Calculated properties

With DFT-LDA, we obtain for a (110) film of Ir2CoZn (about 8 Å thick, with Ni for the outermost Co) a density of states within about 0.2 eV of the Fermi level of 1.196 states/eV per atom, a spin polarisation near the Fermi level of -8.78 % and a largest spin moment on one atom of 1.024 μB.
With GGA-PBEsol, we obtain for Ir3Se2Te4 (space group C2/m) a density of states within about 0.2 eV of the Fermi level of 0.177 states/eV per atom.
Calculations on CaAu2In2(100) (space group I4/mmm) (film thickness 4.3 Å) with r2SCAN meta-GGA yield a density of states within about 0.2 eV of the Fermi level of 0.567 states/eV per atom.
Calculations on Ta5NbMo6(001) (space group Immm) (film thickness 6.8 Å) with HSE12s yield a density of states within about 0.2 eV of the Fermi level of 0.892 states/eV per atom.
With HSE06 hybrid DFT, we obtain for a slab cut parallel to the (100) plane of Pd4Au4Ag (around 8 Å in thickness, indices relative to the ordered structure's axes, outermost Au exchanged for Cu) a density of states within about 0.2 eV of the Fermi level of 0.443 states/eV per atom.
With rev-vdW-DF2, we obtain for the (110) surface of TiWMoAl (space group F-43m) (6.6 Å film) a density of states within about 0.2 eV of the Fermi level of 0.913 states/eV per atom.
Calculations on a slab cut parallel to the (001) plane of CaGaAl2 (around 11 Å in thickness, indices relative to the ordered structure's axes, outermost Al exchanged for Mg) with r2SCAN meta-GGA (remark: doubtful) yield a density of states within about 0.2 eV of the Fermi level of 0.308 states/eV per atom.
Calculations on Y2RuNi (space group P4/mmm) with DFT-LDA (remark: doubtful) yield a density of states within about 0.2 eV of the Fermi level of 0.492 states/eV per atom and a mean Fermi velocity of 4.001 10⁵ m/s.
Calculations on YPd5Al2(100) (space group I4/mmm) (film thickness 6.1 Å) with GGA-PBEsol (remark: doubtful) yield a density of states within about 0.2 eV of the Fermi level of 0.320 states/eV per atom.
Calculations on LaNiGe2(010) (space group Pnma) (film thickness 10.5 Å) with HSE06 hybrid DFT yield a density of states within about 0.2 eV of the Fermi level of 0.392 states/eV per atom.
Calculations on TaNbNi(100) (space group Fddd) (film thickness 7.5 Å) with GGA-PBEsol yield a density of states within about 0.2 eV of the Fermi level of 1.103 states/eV per atom.
Calculations on TiCu2(10-10) (space group P6/mmm) (film thickness 3.6 Å) with optB86b-vdW yield a density of states within about 0.2 eV of the Fermi level of 1.340 states/eV per atom.
With AM05, we obtain for Nb5Bi(100) (space group Cmmm) (film thickness 4.6 Å) (remark: doubtful) a density of states within about 0.2 eV of the Fermi level of 0.851 states/eV per atom.
Calculations on TmPtSb (space group F-43m) with HSE12s yield a density of states within about 0.2 eV of the Fermi level of 2.772 states/eV per atom, a spin polarisation near the Fermi level of -99.39 % and a largest spin moment on one atom of 1.993 μB.
Calculations on the (010) surface of Ni3AgSn3 (space group Cm) (4.1 Å film) with HSE06 hybrid DFT yield a density of states within about 0.2 eV of the Fermi level of 0.468 states/eV per atom.
With r2SCAN meta-GGA, we obtain for MnFeSn4(100) (space group I422) (film thickness 12.9 Å) a density of states within about 0.2 eV of the Fermi level of 0.564 states/eV per atom, a spin polarisation near the Fermi level of -27.61 % and a largest spin moment on one atom of 3.674 μB.
Calculations on Hf2ZrCN2(001) (space group Immm) (film thickness 9.7 Å) with optB88-vdW yield a density of states within about 0.2 eV of the Fermi level of 0.482 states/eV per atom.
With HLE17, we obtain for the (010) surface of Ba2SrAg (space group Pnma) (11.1 Å film) a density of states within about 0.2 eV of the Fermi level of 1.567 states/eV per atom.
Calculations on LaIr4Ge6(001) (space group I-42m) (film thickness 4.5 Å) with r2SCAN meta-GGA yield a density of states within about 0.2 eV of the Fermi level of 0.446 states/eV per atom.
Calculations on NpOSe (space group P4/nmm) with r2SCAN meta-GGA (remark: doubtful) yield a density of states within about 0.2 eV of the Fermi level of 0.915 states/eV per atom and a spin polarisation near the Fermi level of 98.77 %.
Calculations on IrNiCu2(110) (space group P4mm) (film thickness 5.5 Å) with HSE12s yield a density of states within about 0.2 eV of the Fermi level of 0.715 states/eV per atom.
With r2SCAN-L, we obtain for Ti2MoSb (space group P4/mmm) a density of states within about 0.2 eV of the Fermi level of 0.807 states/eV per atom and a mean Fermi velocity of 3.075 10⁵ m/s.
With GGA-PBEsol, we obtain for K2BF6(010) (space group Cm) (film thickness 5.2 Å) a density of states within about 0.2 eV of the Fermi level of 0.616 states/eV per atom.
Calculations on the (100) surface of Ti2Pd2In (space group P4/mbm) (3.7 Å film) with GGA-PBEsol yield a density of states within about 0.2 eV of the Fermi level of 1.610 states/eV per atom.